{"compound": "SnHfO3", "space_group": "R-3, No. 148", "system": "point defect N(O)", "method": "r²SCAN+rVV10, against HSE06's band edges", "dopant acceptor ionization energy EA − EV [eV]": 0.61, "deepest defect energy level (above the VBM or below the CBM, whichever is closer) [eV]": 0.61}
{"compound": "AlLiSi2N4", "space_group": "Pbca, No. 61", "system": "point defect C(N)", "method": "r²SCAN, against HSE06's band edges", "dopant acceptor ionization energy EA − EV [eV]": 0.94, "deepest defect energy level (above the VBM or below the CBM, whichever is closer) [eV]": 0.94}